DFT results

crystal & symmetry & functional & result & measured \\
\hline
Ba3CaMoO7 & P21/m & r2SCAN & average volume per atom 16.0 Å³/atom & - \\
CoKO2 & P63/mmc & r²SCAN+U & theoretical density 4.91 g cm⁻³; energy relative to competing phases 73 meV per atom & CoKO2 (tetragonal, P4/nmm): density = 3.65 g/cm³ (powder, directly measured, not X-ray density) \\